DFT results

According to PBE, TiO₂ [P4₂/nmc] (remark: doubtful: it includes the strain energy of another functional's geometry) has a formation energy of -2.88 eV/atom. Experimentally, TiO2 (phase not stated) has a formation enthalpy of -944.7 kJ/mol, or -3.264 eV/atom (298 K).